Simulation summary

Au<sub>2</sub>TiSe<sub>3</sub> (space group Imm2, #44); r²SCAN; crystallographic density D<sub>x</sub> 7.574 g/cm^3; nearest-neighbor distance averaged over all atoms 2.451 Å; lattice parameter along the a axis 4.299 Å; unit-cell parameter b 12.03 Å; unit-cell parameter c 5.755 Å; average of the 4 shortest interatomic distances from the Au site 2.651 Å